First-principles data

| Compound | System | Theory | Remark | Result |
|---|---|---|---|---|
| hydroxyl-covered anatase TiO2(001) with a terminal OH density of 4.7 × 10¹⁴ cm⁻² | surface Ti atom (bonded to 5 O, and to Cl of the adsorbate; 1.6 Å below the adsorbate-free surface's top heavy atom; one of 2 alike) beside intact adsorbed Si(nPr)Cl3, at a coverage of 0.78/nm² | PBEsol ΔSCF on r2SCAN+rVV10 geometries | its lab check passed, but had no case like this; the real surface's full reconstruction is left out; less sure for a transition metal in a compound | Ti 2p3/2 CLS relative to the substrate component -0.06 eV |
| 4H-SiC(0001):OH (all top Si atoms singly terminated) | Ti atom (in C6H18N3Ti; bonded to 3 N, and to O of the surface) of the adsorbed product of the step O-H* + Ti(NMe2)4 → O-Ti(NMe2)3* + HNMe2, at a coverage of 1.02/nm² | r2SCAN ΔSCF on r2SCAN+rVV10 geometries | not checked against measurements; an idealized termination; the product may have lower forms; less sure for a transition metal in a compound | core-level Ti 2p3/2 binding-energy shift (relative to Ti bonded to 4 N in gaseous Ti(NMe2)4) 0.68 eV; initial-state part of the Ti 2p3/2 shift (relative to Ti bonded to 4 N in gaseous Ti(NMe2)4) 1.59 eV; final-state (screening) part of the Ti 2p3/2 shift (relative to Ti bonded to 4 N in gaseous Ti(NMe2)4) -0.91 eV |
| bare C54-TiSi2(001) | Ti atom (bonded to 4 I, and to 2 Si and 2 Ti of the surface) of intact adsorbed TiI4, coverage 0.64 per nm² | r2SCAN ΔSCF on r2SCAN+rVV10 geometries | its lab check passed, but had no case like this; the thin slab distorts; the surface is metastable, as it has a lower form; partly dissociated, with a bond stretched by over 18%; less sure for a transition metal in a compound | Ti 2p3/2 CLS relative to the substrate component 0.94 eV; initial-state term of ΔEB(Ti 2p3/2) relative to the substrate line 1.35 eV; relaxation contribution to the Ti 2p3/2 chemical shift with respect to the substrate peak -0.41 eV |
| hydroxylated monoclinic HfO2(-111), with 2.3 terminal OH and 2.3 bridging OH per nm² | Ti atom (bonded to 4 I, and to O of the surface) of intact adsorbed TiI4, coverage 0.76 per nm² | r2SCAN ΔSCF on r2SCAN+rVV10 geometries | not checked against measurements; a bond of the surface opens; less sure, as electrons probably drifted into a level that the hole pulls down; less sure for a transition metal in a compound | core-level Ti 2p3/2 binding-energy shift (relative to Ti bonded to 4 I in gaseous titanium tetraiodide) -0.93 eV; final-state (screening) part of the Ti 2p3/2 shift (relative to Ti bonded to 4 I in gaseous titanium tetraiodide) -1.00 eV |
| clean TiN(100) | surface Ti atom (bonded to 5 N, and to Cl of the adsorbate; level with the adsorbate-free surface's top heavy atom; one of 3 alike) beside reacted GaCl3 (split into ClGa (on Ti) and 2 × Cl (on Ti)), at a coverage of 0.86/nm² | RPBE ΔSCF on r2SCAN+rVV10 geometries | its lab check passed, but had no case like this; other products may be lower | Ti 2p3/2 CLS relative to the substrate component 0.33 eV |
| Ge(100)-(2×1), with one H on each dimer atom | Ti atom (in C6H18N3Ti; bonded to 3 N, and to Ge of the surface) of the adsorbed product of the step Ge-H* + Ti(NMe2)4 → Ge-Ti(NMe2)3* + HNMe2, coverage 0.78 per nm² | r2SCAN ΔSCF on r2SCAN+rVV10 geometries | not checked against measurements; the product may have lower forms; less sure, as electrons probably drifted into a level that the hole pulls down; less sure for a transition metal in a compound | core-level Ti 2p3/2 binding-energy shift (relative to Ti bonded to 4 N in gaseous Ti(NMe2)4) -0.41 eV; final-state (screening) part of the Ti 2p3/2 shift (relative to Ti bonded to 4 N in gaseous Ti(NMe2)4) -1.64 eV |
| Ru(0001) with a quarter monolayer of atomic oxygen adsorbed at hcp hollows in a (2×2) arrangement | Ti atom (bonded to 4 F, and to O of the surface) of intact adsorbed TiF4, at a coverage of 0.99/nm² | r2SCAN ΔSCF on r2SCAN+rVV10 geometries | not checked against measurements; a bond of the surface opens; less sure for a transition metal in a compound | Ti 2p3/2 BE shift from Ti with 4 bonded F neighbors in TiF4 vapor (WF of the adsorbate-free surface added) -5.55 eV; titanium 2p3/2 chemical shift (initial-state part, relative to titanium bonded to 4 F in TiF4 vapour, after adding the work function of the surface without adsorbates) -0.83 eV; final-state (FS) term of the Ti 2p3/2 CLS (ref. Ti bound to 4 F in TiF4 gas, adsorbate-free surface WF added) -4.72 eV |
| adsorbate-free Ir(111) | Ti atom (bonded to 4 I, and to 4 Ir of the surface) of intact adsorbed TiI4, at a coverage of 0.98/nm² | PBEsol ΔSCF on r2SCAN+rVV10 geometries | not checked against measurements; partly dissociated, with a bond stretched by over 18%; at best metastable, as a reacted form is lower; less sure for a transition metal in a compound | core-level Ti 2p3/2 binding-energy shift (relative to Ti bonded to 4 I in gaseous titanium tetraiodide, after adding the adsorbate-free surface's work function) -2.71 eV |
| (0001) surface of β-Si3N4 with OH and NH coverages of 6.0 and 6.0 nm⁻² | Ti atom (in C8H25N4Ti; bonded to 4 N, and to O of the surface) of reacted Ti(NMe2)4 (turned into C8H25N4Ti (with H from the slab, on O)), at a coverage of 0.67/nm² | r2SCAN ΔSCF on r2SCAN+rVV10 geometries | not checked against measurements; the surface is metastable, as it has a lower form; other products may be lower; less sure for a transition metal in a compound | core-level Ti 2p3/2 binding-energy shift (relative to Ti bonded to 4 N in gaseous Ti(NMe2)4) 0.66 eV; initial-state part of the Ti 2p3/2 shift (relative to Ti bonded to 4 N in gaseous Ti(NMe2)4) 1.53 eV; final-state (screening) part of the Ti 2p3/2 shift (relative to Ti bonded to 4 N in gaseous Ti(NMe2)4) -0.87 eV |